First-principles data

adsorbate-free AlN(10-10), ordered monolayer of the phosphonic acid C12H27O3P (R-PO(OH)2 → RPO3H* + H*, R = dodecyl, H* on a surface anion), grafting density 2.59 molecules/nm², 2 per simulation cell; rev-vdW-DF2 (remark: this kind of calculation missed its lab check; such changes were mostly too negative; protons moved, so the layer isn't quite the equation's product); vacuum level shift ΔE<sub>vac</sub> on coating, excluding band bending: 1.11 eV
clean Rh(111) single-crystal surface, ordered monolayer of the thiol C11H25NS (R-SH → RS* + ½ H2, R = 11-aminoundecyl), grafting density 4.02 molecules/nm², 1 per simulation cell; optB88-vdW on rev-vdW-DF2 geometries (remark: this kind of calculation missed its lab check; such changes were mostly too negative; noisy by about 0.05 eV); work function change upon coating: -2.51 eV
clean Nb(110) single-crystal surface, ordered monolayer of the amine C8H19N (R-NH2 → RNH2*, R = octyl), grafting density 4.34 molecules/nm², 1 per simulation cell; optB88-vdW on rev-vdW-DF2 geometries (remark: this kind of calculation missed its lab check; such changes were mostly too negative; noisy by about 0.05 eV); work function change upon coating: -2.58 eV
diamond(111):H at full coverage (one H per topmost C atom), ordered monolayer of the alkyne C12H5F17 (C-H* + R-C≡CH → C-CH=CHR*, R = 1H,1H,2H,2H-perfluorodecyl), grafting density 3.04 molecules/nm², 1 per simulation cell; r2SCAN+rVV10 on rev-vdW-DF2 geometries (remark: this kind of calculation missed its lab check; such changes were mostly too negative); vacuum level shift ΔE<sub>vac</sub> on coating, excluding band bending: 0.57 eV
clean Pt(111) single-crystal surface, ordered monolayer of the thiol C11H24OS (R-SH → RS* + ½ H2, R = 11-hydroxyundecyl), grafting density 5 molecules/nm², 1 per simulation cell; rev-vdW-DF2 (remark: this kind of calculation missed its lab check; such changes were mostly too negative); work function change upon coating: -2.08 eV
clean Al(111) single-crystal surface, ordered monolayer of the phosphonic acid C12H24F3O3P (R-PO(OH)2 → RPO3H* + ½ H2, R = 12,12,12-trifluorododecyl), grafting density 3.63 molecules/nm², 1 per simulation cell; rev-vdW-DF2 (remark: this kind of calculation missed its lab check; such changes were mostly too negative; a thicker slab binds a little more weakly); work function change upon coating: -0.87 eV
bare tetragonal SrTiO3(001), TiO2-ended, ordered monolayer of the sulfonic acid C4H10O3S (R-SO3H → RSO3* + H*, R = butyl, H* on a surface anion), grafting density 4.95 molecules/nm², 3 per simulation cell; r2SCAN+rVV10 on rev-vdW-DF2 geometries (remark: this kind of calculation missed its lab check; such changes were mostly too negative); vacuum level shift ΔE<sub>vac</sub> on coating, excluding band bending: -0.06 eV
adsorbate-free RuO<sub>2</sub>(110), ordered monolayer of the thiol C18H38S (R-SH → RS* + H*, R = octadecyl, H* on a surface anion), grafting density 2.55 molecules/nm², 1 per simulation cell; r2SCAN+rVV10 on rev-vdW-DF2 geometries (remark: this kind of calculation missed its lab check; r2SCAN+rVV10's magnetism here may be an artefact; such changes were mostly too negative; without spin, though the layer may be magnetic); work function change upon coating: -0.67 eV